Calculated properties

compound  space group  functional  result
Na3Se  Pm-3m  DFT (PBE)  density 2.44 g/cm³; energy above competing phases 252 meV/atom; cohesive energy 2.02 eV/atom; states at Fermi level 0.87 per eV per atom
Fe2 La1 Si3  Cmcm  DFT (r2SCAN)  density 6.04 g/cm³; cohesive energy 5.01 eV/atom; states at Fermi level 0.547 per eV per atom